[r2SCAN on HSE06 geometries] monoclinic HfO2, Zr-N pair (ZrHf–NO), charge +2, spin 1/2, on the O site with 3 Hf at a mean 2.08 Å, about C1 symmetry, nucleus: Zr with 6 O at 2.04 to 2.28 Å and 1 N at 2.15 Å, part of the defect, 2.15 Å from the atom with the most spin (remark: the isotropic part is numerically unsure by about 3 MHz; the isotropic part lacks core polarization; in a test radical the isotropic part was over 25% off the all-electron value): isotropic ⁹¹Zr hyperfine coupling a = 4.69 MHz
[PBEsol on HSE06 geometries] HfZrO4 [Pc], W on Hf's site next to a vacancy of Hf, polar orthorhombic phase, Hf and Zr in alternate (001) planes, charge -1, spin 1/2, about C1 symmetry, nucleus: Zr with 7 O at 2.01 to 2.28 Å, 2.15 Å from the atom with the most spin (remark: this charge is never the stable one; the isotropic part is numerically unsure by about 3 MHz; the isotropic part lacks core polarization): isotropic ⁹¹Zr hyperfine coupling a = 10.9 MHz
[PBEsol on HSE06 geometries] monoclinic ZrO2 [P21/c], Cl on O's site next to a vacancy of O, charge 0, spin 1/2, on the O site with 3 Zr at a mean 2.09 Å and the O site with 3 Zr at a mean 2.09 Å, about C1 symmetry, nucleus: Zr with 6 O at 2.03 to 2.32 Å and 1 Cl at 2.47 Å, 4.59 Å from the atom with the most spin (remark: hardly checked against measurements for such a metal; much of the isotropic part may be the PAW potential's error; the isotropic part is numerically unsure by about 3 MHz; the orbital term is left out, and may be large; the isotropic part lacks core polarization): isotropic ⁹¹Zr hyperfine coupling a = -5.54 MHz
[r2SCAN on HSE06 geometries] zircon-type ZrSiO4, missing Si atom (VSi), charge 0, spin 1, about C1 symmetry, nucleus: Zr with 8 O at 1.97 to 2.37 Å, 4.27 Å from the atom with the most spin (remark: a lower, rearranged state exists; the state is in doubt; the isotropic part is numerically unsure by about 3 MHz; the isotropic part lacks core polarization; in a test radical the isotropic part was over 25% off the all-electron value): isotropic ⁹¹Zr hyperfine coupling a = -4.42 MHz
[HSE06 hybrid DFT] α-quartz SiO2 [P3221], P on Si's site next to Zr on Si's site, charge 0, spin 1/2, about C1 symmetry, nucleus: Zr with 5 O at 1.92 to 2.76 Å, part of the defect, 3.15 Å from the atom with the most spin (remark: this charge is never the stable one; the isotropic part is numerically unsure by about 3 MHz; the isotropic part lacks core polarization): isotropic ⁹¹Zr hyperfine coupling a = -2.07 MHz